Computed values

When a neutral vacant F site (site 1 of 6) in CaSb2F12 (space group C2, No. 5) (45-atom supercell, referenced to the pure elements) is calculated with HSE06+D3(BJ) (remark: doubtful: it includes the strain energy of another functional's geometry), the defect formation enthalpy ΔH_f is 4.78 eV.
When neutral H at an interstitial site in Cd3S2Se (space group Immm, No. 71) (30-atom supercell, referenced to the pure elements) is calculated with HSE06 (remark: doubtful: it includes the strain energy of another functional's geometry), the defect formation enthalpy ΔH_f is 0.94 eV.